Computed values

[r2SCAN+U] Cs3NiO2(O2) [P1, triclinic] (remark: the magnetic order is undecided): largest atomic magnetic moment = 0.75 μB, μ_0M_s = 0.06 T, ferromagnetic stabilization energy relative to the lowest competing magnetic order = 1 meV per magnetic atom
[r2SCAN+U] NaFe2OCl5 [P1]: density ρ = 2.48 g/cc, energy relative to the most stable decomposition products = 52 meV atom⁻¹